First-principles data

ZB AlN containing 41.7% scandium (cation basis), σ = 0, single SQS configuration, Al28Sc20N48
functional: HSE06 on r2SCAN+rVV10 geometries
remark: not checked against measurements
VBM relative to wurtzite, aligned at the anions: -0.12 eV
E_CBM − E_CBM(wurtzite), aligned at the anions: -0.72 eV

the gas-phase dissociation MoCp2⁻ → MoCp⁻ + Cp
functional: ωB97M-V//ωB97X-D3(BJ)
remark: not checked against measurements
energy change on dissociation at 0 K: 4.94 eV

Mo(NH3)F4 bound to the (001) face of β-Mo2N terminated by both molybdenum and nitrogen
functional: rev-vdW-DF2
remark: this method missed its lab check
formation energy relative to Mo(s), HF(g), NH3(g) and H2(g): -6.19 eV

orthorhombic ordered Hf0.5Zr0.5O2 (Cmmm, orthorhombic), Bi_Zr center, atoms exchanged with reservoirs of the pure elements
functional: r2SCAN with HSE06 band edges
remark: not checked against measurements
defect formation energy E^f for a mid-gap Fermi level: 7.95 eV
ground-state defect charge for EF − EV = Eg/2: -1 e

gaseous Al(iPr)3
functional: PBE0-D3(BJ)
Al-C bond length (central atom to ligand): 1.978 Å
IAO partial charge of the central Al atom: 1.09 e
net atomic charge of the central aluminum atom by Bader partitioning: 2.26 e

the gas-phase dissociative electron attachment e⁻ + MgI → Mg + I⁻
functional: B2GP-PLYP-D3(BJ)//ωB97X-D3(BJ)
remark: not checked against measurements
thermochemical onset at 0 K: -0.93 eV

an O vacancy with added N near the interface of amorphous HfO2 on amorphous In3GaZn2O8, 6.4 Å into the amorphous In3GaZn2O8 from interface 1
functional: HISS
remark: one site in one model; a metastable level in HSE06; the glass itself may hold the carrier; the same calculation in HSE06 missed its lab check
(0/-1) charge transition level above the a-In3GaZn2O8 VBM: 2.39 eV

amorphous HfO2 with 6.7 OH/nm², reaction [C4H4N]* + Hf(NMe2)4 → NMe2* + [C4H4N]Hf(NMe2)3 (Hf(NMe2)4 = tetrakis(dimethylamido)hafnium) at a full inhibitor layer of pyrrole (bound by pyrrole + OH* → C4H4N* + H2O; 3.3 per nm²), in-plane cell area 1.19 nm², pressure of the gas 10 Pa
functional: transition-state theory on optB88-vdW//r2SCAN+rVV10
remark: not checked against measurements; from a constrained structure, not a true saddle; one patch of a glass that a learned potential made; the constraint may raise the top; with estimated vibrations
decadic logarithm of the rate coefficient in s⁻¹ for reaction out of the adsorbed state at 250 °C: -7.0

Σ73 (981)[-111] symmetric tilt grain boundary in bcc W
functional: DFT-r2SCAN
distance from the centre of the largest interstitial void to the nearest atomic nucleus: 2.04 Å

process e⁻ + SnCl3(O2CH) → SnCl3⁻ + O2CH (DEA, gas phase)
functional: ωB97M-V//ωB97X-D3(BJ)
remark: not checked against measurements
thermochemical onset at 0 K: -0.43 eV

third transition state in the aqueous cleavage of the Si-N bond of Si(OH)3-NHSiH3 (a cluster model of silicon nitride) by H2O2 (keeping its O-O bond), 3 further explicit waters, etchant at 1 mol/L, associative path; at this point: Si-N breaks
functional: B3LYP-D4/C-PCM
length of the Si–N bond to the leaving group: 2.603 Å
magnitude of the imaginary frequency ν‡: 93 1/cm

(2×1)-reconstructed Si0.5Ge0.5(100) with each dimer atom capped by one Cl, reaction Cl* + B2H6 → H* + B2H5Cl, in-plane cell area 1.22 nm², pressure of the gas 10 Pa
functional: transition-state theory on optB88-vdW//r2SCAN+rVV10
remark: r2SCAN+rVV10 missed its lab check on sticking probabilities; a lower path may exist; one random arrangement of the alloy
activation energy of the reaction from the adsorbed state, from the local Arrhenius slope at 250 °C: 1.64 eV
decadic logarithm of the rate coefficient in s⁻¹ for reaction out of the adsorbed state at 250 °C: -4.8
log10 of the backward rate constant (s⁻¹) at 250 °C: 0.6
log10 of the reaction probability at 250 °C: -17.5

In-Ga-O in the amorphous phase (In:Ga at. ratio 1:2), O atom (bonded to 3 Ga at 1.85 to 1.94 Å), defect-free quenched configuration #1
functional: HSE06 on r2SCAN geometries
remark: such values missed their lab check; a learned potential made the glass
¹⁷O quadrupole coupling constant (C_Q): 6.64 MHz

single Cl-for-O substitution in an amorphous oxide with cation composition In:Ga:Zn = 1:2:1, parent site O, CN = 3: Ga (1.86 Å), In (2.06 Å), In (2.16 Å)
functional: DFT-HSE06
remark: a learned potential made the glass; not checked against measurements; one site in one model; may include the glass's own relaxation; the ion has left its site, so it's more like an interstitial near a neutral vacancy
(+/-) charge transition level below the CBM: -0.18 eV

SiO2 glass with six Si atoms per OH group (represented by Si36O75H6), reaction Si-O + NH3 → Si-NH2 + H-O of one molecule with one Si-O bond, attack on the Si of an SiO4 unit at one 1.63 Å bond chosen for a low saddle point, leaving O shared by 2 Si with a bridging angle of 138°
functional: PBE0-D3(BJ) on r2SCAN+rVV10 geometries
remark: barely checked against measurements; the glass is a bond-switching model; probably about 0.2 eV too low, to judge by coupled cluster on molecules
energy of the transition state with respect to the separated reactants (free molecule and glass): 0.24 eV
activation energy relative to the molecule's lowest-energy state next to the bond: 0.78 eV

bare Cu(111), reaction [C4H9S]* + AlMe3 → Me* + [C4H9S]AlMe2 (AlMe3 = trimethylaluminium) at a full inhibitor layer of butanethiol (bound by BuSH → C4H9S* + ½ H2; 6.1 per nm²), less one molecule per cell,, 1.48 nm² cell, gas at 10 Pa
functional: transition-state theory on optB88-vdW//r2SCAN+rVV10
remark: not checked against measurements; with estimated vibrations
decadic logarithm of the rate coefficient in s⁻¹ for reaction out of the adsorbed state at 250 °C: 0.2

fragmentation of adsorbed W(C6H6)2 into W(C6H6) and C6H6 adspecies on Si-terminated t-WSi2(112)
functional: RPBE//rev-vdW-DF2
remark: the path may rise further; the barrier may be far too high, as the path may not begin at the reactant's lowest pose; only an estimate, as no saddle converged
activation energy from the adsorbed reactant: 1.78 eV
transition-state energy referenced to the vapor-phase reactant: 1.84 eV

bare Rh(111), C atom (bonded to 2 H, C and S) of intact adsorbed EtSH, coverage 1.01 per nm²
functional: PBEsol ΔSCF on r2SCAN+rVV10 geometries
remark: not checked against measurements; at best metastable, as a reacted form is lower
core-level C 1s binding-energy shift (relative to C bonded to 2 H, C and S in gaseous EtSH, after adding the adsorbate-free surface's work function): -1.33 eV

a-InGaZnO4 (low density, 4.75 g/cc), O atom (bonded to 2 In and 1 Ga; 3.83 Å from the defect) at interstitial H (charge +1; as a hydroxyl; nearest metals Ga at 2.4 Å, Zn at 2.6 Å, Ga at 3.2 Å, In at 3.2 Å and Ga at 3.4 Å)
functional: HSE06 on r2SCAN geometries
remark: such values missed their lab check; a learned potential made the glass; includes a lasting rearrangement of the glass
¹⁷O quadrupole coupling constant (C_Q): 4.11 MHz

clean (100) surface of TiN, HfCl4 adsorbed, cell footprint 1.16 nm²
functional: r2SCAN+rVV10
change in the surface-normal dipole moment per cell on adsorption, positive if its positive end is on the vacuum side: -0.60 e Å
ΔΦ: 0.88 eV
zero-point energy (ZPE) contribution to the adsorption energy: 0.04 eV
ΔS_ads^harm at 250 °C, 1 bar: -200 J/(mol K)

the gas-phase dissociative electron attachment e⁻ + C6F12O → i-C3F7 + CF3CF2CO⁻, parent molecule: perfluoro(2-methyl-3-pentanone)
functional: B2GP-PLYP-D3(BJ)//ωB97X-D3(BJ)
remark: not checked against measurements
thermochemical onset at 0 K: 1.49 eV

clean anatase TiO2(101) surface, ordered monolayer of the carboxylic acid C13H26O2 (R-COOH → RCOO* + H*, R = dodecyl, H* on a surface anion), 3.45 × 10¹⁴ molecules/cm², 2 per cell
functional: optB88-vdW on rev-vdW-DF2 geometries
remark: this kind of calculation missed its lab check; such changes were mostly too negative
Φ_coated − Φ_uncoated (step in E_vac at zero band bending): -1.14 eV

free pair of neutral boron and oxygen atoms, lowest-lying state found, central collision (b = 0), energy in the centre-of-mass frame
functional: scalar-relativistic PBE0
remark: not checked against measurements
turning-point distance for a collision energy of 1 eV: 0.882 Å
turning-point distance for a collision energy of 3 eV: 0.860 Å
turning-point distance for a collision energy of 10 eV: 0.802 Å
turning-point distance for a collision energy of 30 eV: 0.702 Å
turning-point distance for a collision energy of 100 eV: 0.539 Å
turning-point distance for a collision energy of 300 eV: 0.3493 Å

4H-SiC (P63mc) with As on 2.08% of the Si sites (1.0×10²¹ cm⁻³), periodic array of neutral dopants, site beside 4 C (quasi-cubic), at the undoped r2SCAN lattice, a competing form, moved to the site beside 4 C (hexagonal), site symmetry 3m
functional: DFT-r2SCAN
remark: not checked against measurements
total-energy difference from the preferred dopant configuration with site point group 3m: 0.03 eV
mean As nearest-neighbour bond length: 1.932 Å
shortest distance from As to an atom in its first coordination shell: 1.930 Å
maximum nearest-neighbour distance of As: 1.940 Å
magnitude of the As off-centring from the lattice site: 0.01 Å

tetragonal molybdenum boride (Mo3B2) (P4/mbm, tetragonal)
functional: RPBE + Boltzmann transport
remark: the same calculation in r2SCAN missed its lab check
electron mean free path λ along a at 295 K, from the ρλ product and the phonon-limited resistivity: 4.06 nm
phonon-limited electron mean free path at 295 K along the c axis, calculated as ρλ divided by the phonon-limited resistivity: 3.52 nm
electron mean free path along [100], weighted by contribution to the current, at 295 K: 4.51 nm
λe along c (current-weighted, T = 295 K): 4.03 nm

clean Pt(111) surface, reaction [C5H7O2]* + Ru(tmm)(CO)3 → [C5H7O2]Ru(tmm)(CO)2* + CO (Ru(tmm)(CO)3 = tricarbonyl(trimethylenemethane)ruthenium) at a full inhibitor layer of acetylacetone (enol) (bound by Hacac → C5H7O2* + ½ H2; 2.4 per nm²), in-plane cell area 1.67 nm², pressure of the gas 10 Pa
functional: transition-state theory on rev-vdW-DF2//r2SCAN+rVV10
remark: not checked against measurements; an unconfirmed saddle; with estimated vibrations
log10(net TOF / s⁻¹) at 150 °C, without competing reactions: -17.3
log10(net TOF / s⁻¹) at 250 °C, without competing reactions: -14.3
log10(net TOF / s⁻¹) at 350 °C, without competing reactions: -12.3

amorphous form of In2O3, O atom (bonded to 4 In; 2.88 Å from the defect) at an O vacancy holding one H (charge +1; as H on metal; the missing O was bonded to 3 In; nearest metals In at 2.3 Å, In at 2.7 Å, In at 2.8 Å, In at 2.8 Å and In at 3.6 Å)
functional: LAK on r2SCAN geometries
remark: such values missed their lab check; a learned potential made the glass
¹⁷O quadrupole coupling constant (C_Q): -2.04 MHz

zinc blende Al0.75Sc0.25N co-doped with 8.33% Zn and 8.33% Si on the cation sites, σ = 0, single SQS configuration, Al28Sc12Si4Zn4N48
functional: DFT-PBEsol
remark: not checked against measurements
a-axis lattice constant: 4.491 Å

clean Mo(110) surface, reaction Mo(cht)(CO)3 → Mo(cht)(CO)2* + CO* (Mo(cht)(CO)3 = tricarbonyl(cycloheptatriene)molybdenum) at a full inhibitor layer of bis(dimethylamino)dimethylsilane (bound by SiMe2(NMe2)2 → SiC6H17N2* + ½ H2; 2.0 per nm²), in-plane cell area 1.54 nm², pressure of the gas 10 Pa
functional: transition-state theory on rev-vdW-DF2//r2SCAN+rVV10
remark: not checked against measurements; from a constrained structure, not a true saddle; the inhibitors move aside, over an unknown barrier; the rate leaves out the wait in a deeper state, so may be far too fast; the top may be a constrained point on the way into the layer; with estimated vibrations
activation energy of the reaction from the adsorbed state, from the local Arrhenius slope at 250 °C: 1.04 eV
decadic logarithm of the rate coefficient in s⁻¹ for reaction out of the adsorbed state at 250 °C: 0.6
log10 of the backward rate constant (s⁻¹) at 250 °C: -18.6
log10 of the reaction probability at 250 °C: -12.7

*RuCl3 → *RuCl2 + *Cl on RuAl(100) (Al-terminated)
functional: rev-vdW-DF2
TS Ru···Cl distance (bond cleavage): 3.19 Å
magnitude of the TS imaginary frequency with the slab atoms held fixed: 43 1/cm
total net Bader charge of the adsorbed species in the TS geometry: -3.07 e
ZPVE correction to the forward barrier height: -0.01 eV

cubic Al (Fm-3m, cubic), La substituting for Al at the unstable stacking fault for 1/6[11-2] slip on (111)
functional: RPBE on r2SCAN geometries
remark: not checked against measurements
segregation energy at the site closest to the fault plane (negative = bound): -0.479 eV

Nb4NiSi (P4/mcc), r2SCAN structure
functional: r2SCAN with spin–orbit coupling + Boltzmann transport with a constant mean free path
remark: the same calculation in r2SCAN missed its lab check; so anisotropic that a polycrystal's value can lie far from the mean
ordinary RH at 295 K (H ∥ a, low-field limit, negative if electron-like): 1.79 ×10⁻¹⁰ m³/C
ordinary part of the weak-field Hall coefficient at 295 K for H//c (RH < 0 if electron-like): 7.03 ×10⁻¹⁰ m³/C
low-field ordinary Hall constant at 295 K, averaged over field directions (positive if hole-like): 3.53 ×10⁻¹⁰ m³/C